Calculated properties

With DFT (r2SCAN), we obtain for Hf2Sb (Fmmm) a D_calc of 12.11 g/cc, a mean nearest-neighbour (NN) spacing of 2.898 Å and an average distance d_avg from Hf to the 5 nearest atoms of 2.938 Å.